First-principles data

crystal & space group & system & theory & result \\
\hline
(1 1 1)-oriented NiSi$_2$ surface & Fm$\bar{3}$m, No. 225 & 6.2 Å film & LDA & calculated band gap 0.00 eV \\
(11$\bar{2}$0)-oriented NiTiSi$_4$ surface & R$\bar{3}$m, No. 166 & 7.3 Å film & PBE & density of states within about 0.2 eV of the Fermi level 0.484 states/eV per atom \\